Computed values

Task: estimate the HSE06 result for matlockite-type bismuthyl iodide.
Answer: theoretical band gap 2.32 eV
As measured, it has a band gap of 1.77 eV.

Task: estimate the r2SCAN+rVV10 result for Cu2FeGaTe4 (I-4).
Answer: formation energy -0.17 eV per atom

Task: estimate the r2SCAN result for TlSeH (Pbcm).
Answer: formation energy -0.24 eV per atom

Task: estimate the HSE06 result for chalcopyrite zinc germanium dinitride.
Answer: theoretical band gap 3.00 eV
As measured, ZnGeN2 (orthorhombic, Pna21) has a band gap of 3.3 eV.

Q: What does r2SCAN+rVV10 give for Hf3ZnN (Cmcm)?
A: The width of the hyperbolic range of photon energy is 0.00 eV, the chroma C* is 5, the lightness L* is 75, the redness a* is -2, the yellowness b* is 5 and the least plasma energy over polarisations is 2.70 eV.

Q: What does HSE06 give for La2Be2O5 (C2/c)?
A: The theoretical band gap is 5.67 eV.

Q: What does phonons alone in PBEsol, at 300 K give for ScZrHg (I4mm)?
A: The mean free path of electrons at 300 K is 6.4 nm.

Task: estimate the phonons alone in PBEsol, at 300 K result for CsCl-type rhodium aluminide.
Answer: mean free path of electrons at 300 K 54.9 nm

Task: estimate the r2SCAN result for Rb2Hf2SnO7 (P-1) (remark: without LO-TO splitting).
Answer: highest zone-center phonon frequency 652 cm⁻¹

Task: estimate the r2SCAN result for CaAu2Ge2 (I4/mmm).
Answer: formation energy -0.46 eV per atom

Task: estimate the HSE06 result for CsSn2I4Br (I4/mcm).
Answer: theoretical least direct gap 2.73 eV

Q: What does r2SCAN+rVV10 give for Pb3As2 (R-3m)?
A: The volume is 28.6 Å³ per atom.

Q: What does r2SCAN give for LaTh4Ni4 (Immm)?
A: The volume is 23.5 Å³ per atom.

Q: What does r2SCAN give for Na2LiAuSe2 (Ibam)?
A: The theoretical band gap is 2.55 eV.

Task: estimate the r2SCAN result for BiNbO4 (P2/c).
Answer: mean electron effective mass 1.48 electron masses

Task: estimate the time-dependent r2SCAN result for LiNbO3-type lithium osmate.
Answer: main peak of electron energy loss by TDDFT 28.3 eV